DFT results

According to r2SCAN molecular dynamics, the recoil ejection of OH from the surface of hydroxylated monoclinic ZrO2(001) with 7.5 bridging OH per nm² (center-of-mass impulse on OH along the outward normal, with its O atom 0.48 Å below the highest atom and 2 O-Zr bonds to the substrate, cell area 1.07 nm², T = 0 K) (remark: not checked against measurements) has an outward kinetic energy left to the OH once it has escaped (estimated after a recoil of 7.275 eV) of 0.11 eV, an outward kinetic energy left to the OH once it has escaped (estimated after a recoil of 7.675 eV) of 0.44 eV and an outward kinetic energy left to the OH once it has escaped (estimated after a recoil of 8.43 eV) of 1.25 eV.